Computed values

Calculations on 4H-SiC (P63mc) at a substitutional O doping level of 7.6×10²⁰/cm³ (1.56% of Si lattice sites) (q = 0 dopants repeated periodically, hexagonal site bonded to 4 C, r2SCAN lattice constants of the undoped host, Cₛ site symmetry, spin-orbit omitted) with HSE06 on r²SCAN geometries (remark: not checked against measurements; another form is close in energy, and other methods may prefer it) yield an rms electron–defect scattering matrix element of the dopant multiplied by supercell volume Ω, for q = 1.18 Å⁻¹ at 0.00 eV from the conduction band edge of 36 eV Å³.

Calculations on zirconium-doped rutile GeO₂ (P42/mnm), 4.17% Ge-site substitution, 1.5×10²¹ cm⁻³ (periodic dopants in charge state q = 0, undoped lattice parameters from r2SCAN, w/o SOC) with r2SCAN (remark: not checked against measurements) yield an rms electron–defect scattering matrix element of the dopant multiplied by supercell volume Ω, for q = 0.73 Å⁻¹ at 1.54 eV from the conduction band edge of 18 eV Å³.

Calculations on Se-doped InAlP₂ (P4̅m2), 6.25% Se_P, 1.4×10²¹ cm⁻³ (non-SOC calculation, ordered alloy host at its undoped r2SCAN lattice constants, periodic neutral impurity array) with TASK on r²SCAN geometries (remark: not checked against measurements) yield an rms electron–defect scattering matrix element of the dopant multiplied by supercell volume Ω, for q = 1.11 Å⁻¹ at 0.14 eV from the conduction band edge of 84 eV Å³.

With LAK on r²SCAN geometries, we obtain for α-Ga2O3 (R-3c) with Hf on 6.25% of the Ga sites (2.6×10²¹ cm⁻³) (periodic array of neutral dopants, at the undoped r2SCAN lattice, no spin-orbit coupling) (remark: not checked against measurements) an rms electron–defect scattering matrix element of the dopant multiplied by supercell volume Ω, for q = 0.86 Å⁻¹ at 1.91 eV from the conduction band edge of 20 eV Å³.